First-principles data

Calculations on HfSSe (P3m1) with DFT (r2SCAN) yield a refractive index for light polarized perpendicular to the c axis of 3.217 and a refractive index nc (E ∥ c) of 2.286.
With DFT (r2SCAN), we obtain for AlBS₄Zn (I-4) a refractive index for light polarized perpendicular to the c axis of 2.267 and a refractive index nc (E ∥ c) of 2.274.
With DFT (r2SCAN), we obtain for AgCu₂PS₄ (Pmn2₁) an index of refraction for a-polarized light of 2.766, a refractive index for light polarized along the b axis of 2.786 and a refractive index nc (E ∥ c) of 2.842.
With DFT (r2SCAN), we obtain for wurtzite CdS (P63mc) a refractive index for light polarized perpendicular to the c axis of 2.317 and a refractive index nc (E ∥ c) of 2.333. As measured, CdS (P63mc) has a refractive index of 2.506 (hexagonal, at 589 nm, in the basal plane, 298 K) and a refractive index of 2.336 (hexagonal, single crystal, at 1150 nm, along c).
Calculations on GaPS₂Se₂ (P1) with r2SCAN and r2SCAN+rVV10 yield a RI for light linearly polarised in the direction θ = 65° (from z), φ = −91° (from x) of 2.406, a RI for light linearly polarised in the direction θ = 76° (from z), φ = 6° (from x) of 2.435 and a RI for light linearly polarised in the direction θ = 29° (from z), φ = 123° (from x) of 2.515.
Calculations on GaInMgTe₄ (I-4) with DFT (r2SCAN) yield a refractive index for light polarized perpendicular to the c axis of 2.775 and a refractive index nc (E ∥ c) of 2.807.
Calculations on GaInTe₄Zn (I-4) with DFT (r2SCAN) yield a refractive index for light polarized perpendicular to the c axis of 3.017 and a refractive index nc (E ∥ c) of 2.975.
Calculations on 6H-CdI₂ (P3m1) with r2SCAN and r2SCAN+rVV10 yield a refractive index for light polarized perpendicular to the c axis of 2.257 and a refractive index nc (E ∥ c) of 2.078. Experiment gives CdI2 (phase not stated) a refractive index of 2.7 (at 600 nm).
With DFT (r2SCAN), we obtain for AgBGeO₄ (I-4) a refractive index for light polarized perpendicular to the c axis of 1.836 and a refractive index nc (E ∥ c) of 1.804.
Calculations on MgO₂Zn (I-42d) with DFT (r2SCAN) yield a refractive index for light polarized perpendicular to the c axis of 1.846 and a refractive index nc (E ∥ c) of 1.858.
Calculations on Br₂O₆Sr (Cc) with DFT (r2SCAN) yield a RI for light linearly polarised in the direction θ = 82° (from z), φ = 180° (from x) of 1.680, a refractive index for light polarized along the b axis of 1.692 and a RI for light linearly polarised in the direction θ = 8° (from z), φ = 0° (from x) of 1.726.
Calculations on Cl₄OW (I4) with DFT (r2SCAN) yield a refractive index for light polarized perpendicular to the c axis of 2.070 and a refractive index nc (E ∥ c) of 1.966.
With DFT (r2SCAN), we obtain for LaYO2(CN2) (P3m1) a refractive index for light polarized perpendicular to the c axis of 1.875 and a refractive index nc (E ∥ c) of 2.164.
With r2SCAN and r2SCAN+rVV10, we obtain for defect chalcopyrite ZnGa2Te4 (I-4) a refractive index for light polarized perpendicular to the c axis of 3.004 and a refractive index nc (E ∥ c) of 3.028.
Calculations on MgCdTe2 (P3m1) with DFT (r2SCAN) yield a refractive index for light polarized perpendicular to the c axis of 2.729 and a refractive index nc (E ∥ c) of 2.874.
Calculations on MgGaAlSe4 (I-4) with r2SCAN and r2SCAN+rVV10 yield a refractive index for light polarized perpendicular to the c axis of 2.322 and a refractive index nc (E ∥ c) of 2.369.